Simulation summary

Task: estimate the RPBE result for the vacancy–oxygen complex (V_Ca–O_i) in calcium monosilicide (CaSi) (space group Cmcm, orthorhombic) (in a hole beside the vacant site) (remark: not checked against measurements).
Answer: formation energy relative to that of another arrangement of the same pair -0.36 eV, formation energy relative to the most stable O site in the extreme Ca-rich limit, where a native defect has zero formation energy 2.66 eV, formation energy relative to the most stable O site in the extreme Si-rich limit, where a native defect has zero formation energy 0.04 eV and E_f − E_f,min for O sites at mid-range chemical potentials 1.15 eV